DFT results

| crystal | case | method | remark | result |
|---|---|---|---|---|
| α-cristobalite SiO2(101) with 4.9 single Si-OH groups per nm² | reaction O-SiH(NMe2)2* + H2O + H2O → O-SiH(NMe2)(OH)* + HNMe2 + H2O (co-reactant's ligand exchange; following O-H* + SiH(NMe2)3 → O-SiH(NMe2)2* + HNMe2; the grafted Si is bonded to one O of the surface), 1.63 nm² surface cell | ωB97M-V//r²SCAN+rVV10 with a CCSD(T) cluster correction | not checked against measurements | joint adsorption energy of the two molecules in the pre-reaction state, bound if negative -1.24 eV; reaction energy from separated reactants to separated products -0.13 eV; reaction energy excluding product desorption (separated reactants to adsorbed products) -1.07 eV; total E_des of the two product gases 0.95 eV |
| amorphous In-Ga-Zn oxide (In:Ga:Zn = 5:1:6) | O vacancy (charge +1; the missing O was bonded to 4 Zn; nearest metals Zn at 1.8 Å, Zn at 1.8 Å, Zn at 1.9 Å, Zn at 2.1 Å and Ga at 3.4 Å) | hybrid DFT (HSE06) | not checked against measurements; a learned potential made the glass; it may ionize in a larger cell | excess energy over the mean of the next higher and next lower charge states (positive means never the ground state) 0.41 eV |